Calculated properties

* hexagonal GaN, K_{Ga}, charge -1, spin 1/2, about Cs symmetry, nucleus: Ga with 4 N at 1.94 to 1.98 Å, 4.95 Å from the atom with the most spin: r2SCAN on HSE06 geometries (remark: the isotropic part lacks core polarization; in a test radical the isotropic part was over 25% off the all-electron value) gallium-69 contact hyperfine constant -6.03 MHz, b(⁶⁹Ga) (axial hf term, A∥ = a + 2b) 0.13 MHz